Computed values

## H2O2 adsorbed on Ir(111) precovered with 1.9 (EtCp) per nm², 1.61 nm² cell
rev-vdW-DF2 results
maximum O–H bond distance in the adsorbate: 1.01 Å
intramolecular O–O bond length of the adsorbed species: 1.48 Å